First-principles data

When ZnMg5O6 (space group C2/m) is calculated with r2SCAN, the effective mass of electrons is 0.36 m₀. We ran r2SCAN on AuGd3O6 (space group P-1) and found that its effective mass of electrons is 2.20 m₀. When strontium gallate (space group P2_1/c) is calculated with r2SCAN, the effective mass of electrons is 0.38 m₀. When C13H16AgBrN2 (space group P-1) is calculated with r2SCAN+rVV10, the effective mass of electrons is 9.00 m₀.